Simulation summary

## monoclinic HfO2 [P2_1/c, monoclinic], tantalum-silicon pair (Ta_Hf–Si_Hf), charge 0, C1 symmetry, local vibrational mode: the 2nd highest of 2, mainly a stretch of O-Si
RPBE at r2SCAN's lattice results
remark: its lab check passed, but had no case like this; may lie within the host's longitudinal optical band
harmonic wavenumber: 794 cm-1

## amorphous SiO2 with 4.1 OH per nm², band of the wag of CH2 bonded to C and N (mixed with the umbrella of CH3 bonded to C; twist of CH2 bonded to C and N; one mode per cell) at the reacting site after the step O-H* + (O)2Hf(NEtMe)2* → (O)3Hf(NEtMe)* + HNEtMe (earlier: Hf(NEtMe)4 binds at O-H and loses NEtMe as HNEtMe, then the grafted group loses NEtMe as HNEtMe to another O-H), 1.5 nm² cell
r2SCAN+rVV10 results
remark: such values missed their lab check in r2SCAN+rVV10; one small patch, and a learned potential made the glass; the product may have lower forms
harmonic wavenumber: 1377 cm-1

## Si (001) (2×1 phase, H-capped elsewhere), band of the symmetric Ge-H stretch of GeH2 bonded to Ge and Si (one mode per cell) at the reacting site after the step Ge2H6(g) → Ge2H5* + H* (at the two atoms of one dimer (bare Si and bare Si)), in-plane cell area of 2.4 nm²
r2SCAN+rVV10 results
remark: the product may have lower forms
harmonic wavenumber: 2088 cm-1
anharmonic wavenumber (Morse estimate): 2009 cm-1
harmonic wavenumber with D in place of H: 1484 cm-1

## clean Ir(111), band of the Ir-C stretch of CH3 bonded to Ir (one mode per cell) at the reacting site after the step GaMe3 → GaMe2* + Me*, in-plane cell area of 1.0 nm²
r2SCAN+rVV10 results
remark: such values missed their lab check in r2SCAN+rVV10; the product may have lower forms
harmonic wavenumber: 501 cm-1
harmonic wavenumber with D in place of H: 464 cm-1

## α-Al2O3 [R-3c], C on Al's site next to Mg on Al's site, charge +3, C1 symmetry, local vibrational mode: the highest of 3, mainly a stretch of O-C
PBEsol at r2SCAN's lattice results
remark: its lab check passed, but had no case like this; the ground state's spin is unsure
harmonic wavenumber: 1441 cm-1

## GaN, phosphorus-lithium pair (P_N–Li_Ga), charge -2, C3v symmetry, local vibrational mode: the 7th highest of 7, in a phonon gap
r2SCAN meta-GGA results
remark: its lab check passed, but had no case like this
harmonic wavenumber: 389 cm-1
harmonic wavenumber (⁶Li in place of ⁷Li at the defect's Li): 392 cm-1

## amorphous InGaZnO4 with a surface OH density of 6.9 nm⁻², band of the O-H stretch of hydrogen-bonded OH bonded to Al, Ga and In (one mode per cell) at the reacting site after the step O-H* + O-AlMe2* → (O)2AlMe* + CH4 (earlier: AlMe3 monomer binds at O-H and loses Me as CH4), in-plane cell area of 1.2 nm²
GGA-PBEsol results
remark: such values missed their lab check in r2SCAN+rVV10; one small patch, and a learned potential made the glass; another conformer than in r2SCAN+rVV10; the product may have lower forms
harmonic wavenumber: 2935 cm-1

## hydroxylated (001)-oriented monoclinic ZrO2 surface with 7.5 × 10¹⁴ bridging OH/cm², band of the O-H stretch of hydrogen-bonded OH bonded to two Zr (3 modes per cell) at the reacting site before the step O-H* + SiMe3(NMe2) → O-SiMe3* + HNMe2, in-plane cell area of 1.1 nm²
GGA-PBEsol results
remark: such values missed their lab check in r2SCAN+rVV10
harmonic wavenumber (intensity-weighted mean): 3313 cm-1

## β-Si3N4(0001) covered with OH (6.0 nm⁻²) and NH (6.0 nm⁻²), band of the bend of NH bonded to two Si (mixed with the torsion of OH bonded to Si; the lower in wavenumber of 2 such; 2 modes per cell) at the reacting site before the step O-H* + HfCl4 → O-HfCl3* + HCl, in-plane cell area of 1.5 nm²
r2SCAN+rVV10 results
remark: such values missed their lab check in r2SCAN+rVV10
harmonic wavenumber (intensity-weighted mean): 815 cm-1
harmonic wavenumber with D in place of H: 619 cm-1

## 4H-SiC(0001) with one Si–OH bond at every outermost Si atom, band of the rock of CH3 bonded to N (mixed with the antisymmetric N-C stretch of CH3 bonded to N; the lower in wavenumber of 2 such; 9 modes per cell) at the reacting site after the step O-H* + Hf(NMe2)4 → O-Hf(NMe2)3* + HNMe2, in-plane cell area of 1.0 nm²
r2SCAN+rVV10 results
remark: an idealized termination; the product may have lower forms
harmonic wavenumber (intensity-weighted mean): 1116 cm-1
harmonic wavenumber with D in place of H: 874 cm-1

## clean Cu(111), band of the antisymmetric C-H stretch of CH3 bonded to N (2 modes per cell) at the reacting site after the step SiMe3(NMe2) → SiMe3* + NMe2*, in-plane cell area of 0.9 nm²
r2SCAN+rVV10 results
remark: such values missed their lab check in r2SCAN+rVV10; the product may have lower forms
harmonic wavenumber (intensity-weighted mean): 3004 cm-1
anharmonic wavenumber (Morse estimate): 2854 cm-1
harmonic wavenumber with D in place of H: 2225 cm-1

## AlN, nitrogen-on-aluminum antisite, charge +3, Cs symmetry, local vibrational mode: the highest of 2, mainly a stretch of N-N
RPBE at r2SCAN's lattice results
harmonic wavenumber: 1051 cm-1

## (2×2)-O/Ru(0001), 0.25 ML in hcp hollow sites, band of the symmetric Ru-N stretch of N bonded to two C and two Ru (mixed with the motion of the slab's own bonds; skeletal bend at N bonded to two C and two Ru; one mode per cell) at the reacting site after the step Ti(NMe2)4 → Ti(NMe2)3* + NMe2*, in-plane cell area of 1.0 nm²
r2SCAN+rVV10 results
remark: such values missed their lab check in r2SCAN+rVV10; the product may have lower forms
harmonic wavenumber: 328 cm-1
harmonic wavenumber with D in place of H: 304 cm-1